Computed values

Compound  Space group  Method  Remark  Mixing enthalpy with respect to P63/mmc Tm2In and P63/mmc Gd2In [meV atom⁻¹]
GdTmIn  P63/mmc  DFT-PBEsol  doubtful: the run may have ended in a false, metastable or unconverged electronic or spin state  -32.34